DFT results

## Ga7B3 (space group P21/m, no. 11)
r2SCAN results
net magnetic moment μ: 0.00 μ_B/atom

## alpha-MgLiP
r²SCANh results
net magnetic moment μ: 0.00 μ_B/atom

## SbCNS3F6 (space group P-1, no. 2)
r²SCAN+rVV10 results
remark: the magnetic order is undecided
net magnetic moment μ: 0.08 μ_B/atom

## AlCaIO6 (space group P312, no. 149)
r2SCAN results
net magnetic moment μ: 0.00 μ_B/atom

## GaTaC (space group I4/mmm, no. 139)
r2SCAN results
net magnetic moment μ: 0.00 μ_B/atom

## Zn3TeO6 (space group R3)
r2SCAN results
net magnetic moment μ: 0.00 μ_B/atom

## V3AuO6 (space group P21/c, no. 14)
r²SCAN+U results
remark: the magnetic order is undecided
net magnetic moment μ: 0.32 μ_B/atom

## MoPtTe4 (space group P21/m, no. 11)
r²SCAN+rVV10 results
remark: the magnetic order is undecided
net magnetic moment μ: 0.00 μ_B/atom

## CaZn2Cl6 (space group P-31m)
r2SCAN results
net magnetic moment μ: 0.00 μ_B/atom

## Ta2RhZn (space group P4/nmm)
r2SCAN results
net magnetic moment μ: 0.00 μ_B/atom

## NiPd2O5 (space group P-3)
r²SCAN+U results
remark: the magnetic order is undecided
net magnetic moment μ: 0.00 μ_B/atom

## Al3Au2Si5 (space group P-3m1, no. 164)
r2SCAN results
net magnetic moment μ: 0.00 μ_B/atom

## CuBS2 (space group Pmc21, no. 26)
r2SCAN results
net magnetic moment μ: 0.00 μ_B/atom

## V2Ti2NiN3 (space group P63/mmc, no. 194)
r2SCAN results
net magnetic moment μ: 0.00 μ_B/atom

## CoHf2SrP4 (space group Cmmm, no. 65)
r2SCAN results
net magnetic moment μ: 0.00 μ_B/atom

## GaRuYSb3 (space group I4/mmm, no. 139)
r²SCAN+rVV10 results
net magnetic moment μ: 0.00 μ_B/atom

## AlFeV (space group Imma, no. 74)
r2SCAN results
net magnetic moment μ: 0.00 μ_B/atom

## AgCo(SeO3)2 (space group P21/c)
r²SCAN+U results
net magnetic moment μ: 0.20 μ_B/atom

## HfTa2O7 (space group Pnma)
r²SCAN+rVV10 results
net magnetic moment μ: 0.00 μ_B/atom

## CoV3 (space group Fm-3m, no. 225)
r2SCAN results
net magnetic moment μ: 0.20 μ_B/atom

## CoGeNS2 (space group Pca21, no. 29)
r²SCAN+rVV10 results
net magnetic moment μ: 0.00 μ_B/atom

## N3H12NaLiAl7SnF30 (space group P1, no. 1)
HSE06 results
net magnetic moment μ: 0.00 μ_B/atom

## MnP-type iron arsenide
r2SCAN results
net magnetic moment μ: 0.00 μ_B/atom

## Ag2PtMoTe6 (space group P21/c)
r²SCAN+rVV10 results
net magnetic moment μ: 0.00 μ_B/atom